Simulation summary

Within r2SCAN, the P_Te–V_Zn center in zinc-blende ZnTe (charge-state-specific ground-state geometry) (remark: the pair may not be bound; not checked against measurements) is found to have a relaxation volume (charge state -2, electron reservoir at the VBM) of -26.9 Å^3, a relaxation volume for q = -2, EF at the CBM of -59.2 Å^3, a biaxial strain coefficient of the formation energy ((001) plane, tensile strain positive) in charge state -2, Fermi energy at the valence-band maximum of 76 meV/% and a dE_f/dε (uniaxial stress ∥ [110], tensile ε > 0, q = -2, EF = E_VBM) of 38 meV/%.
The ligand transfer F* + AlCl(CH3)2 → CH3* + AlFCl(CH3), which hands CH3 to a top Al atom (originally bonded to 2 O and 2 F) on fluorinated α-phase Al2O3(0001) with 10.2 F per square nanometre (surface unit cell of 1.37 nm²) was studied in RPBE//r2SCAN+rVV10 (remark: not checked against measurements; the starting site has a lower form), where its ΔE_min of the bound states found relative to the separated reactants equals -1.18 eV and its energy of the separated products relative to the most strongly bound state found equals 0.95 eV.